First-principles data

crystal  case  theory  Ta-Br distance (bond that the reaction breaks) [Å]  Ta-Br Mayer bond order (bond that the reaction breaks)  H-O distance (bond that the reaction breaks) [Å]  H-O Mayer bond order (bond that the reaction breaks)  Ta-O distance (bond that the reaction forms) [Å]  Ta-O Mayer bond order (bond that the reaction forms)
first-order saddle point on the gas-phase protolysis pathway from Ta(OH)₂Br₃ + H₂O to Ta(OH)₃Br₂ + HBr  singlet path, step 2 of 2  ωB97X-D3(BJ)  4.10  0.04  1.22  0.42  2.05  0.73